Within a mean-field microkinetic model on rev-vdW-DF2 (worse than guessing on published processes), three-step thermal ALD of NbSi₂ with Nb(CH₃O)₅, SiH₄ and H₂ pulses, in that order, on Si-terminated NbSi₂(101̄2) (doses: 10 Pa for 2 s then 100 Pa for 10 s then 100 Pa for 10 s, with 5 s purges) (remark: this model missed its lab check; growth from the precursor alone may be false; the model has no sink for the precursor's carbon, so any that stays limits growth; saturation is unsure, as dense layers rebuild the surface; no growth of NbSi2, with solid SiO2 favoured; that may be false, as this functional puts deposition too far uphill; not yet steady) is found to have a net Nb growth per cycle (300 °C) of 0.00 atoms/nm², a net Si growth per cycle (300 °C) of 0.00 atoms/nm², a net Nb growth per cycle (400 °C) of 0.081 atoms/nm² and a net Si growth per cycle (400 °C) of 0.16 atoms/nm².